Simulation summary

DFT-r2SCAN run on trigonal In6P2As3Sb in P3m1, No. 156, +3% (0001) biaxial strain finished: out-of-plane strain normal to (0001) = -3.042 %
DFT-PBEsol run on cubic Cu2AgSn in Fm-3m, No. 225, +0.75% (001) biaxial strain finished: electronic density of states near the Fermi level (within about 0.2 eV) = 0.216 states/eV per atom, mean Fermi velocity ⟨v_F⟩ = 12.29 10⁵ m/s, energy relative to the unstrained structure = 0.286 meV per atom, average in-plane stress (σ_xx + σ_yy)/2 (tensile > 0) = 0.305 GPa
DFT-PBEsol run on Ti5Al2C3 MAX phase finished: formation energy from the elements = -0.81 eV/atom
DFT-PBEsol run on orthorhombic YHf2Zr in Pmm2, No. 25, +2.4% [001] uniaxial strain finished: average volume per atom = 23.9 Å^3/atom